First-principles data

When MoIrAu (space group No. 11) is calculated with WC, the density of states within about 0.2 eV of the Fermi energy is 0.649 states/eV per atom.
We ran AM05 on Sr₃Ga₂As₄ (space group No. 12) (-0.5% [010] uniaxial strain) and found that its density of states within about 0.2 eV of the Fermi energy is 0.080 states/eV per atom.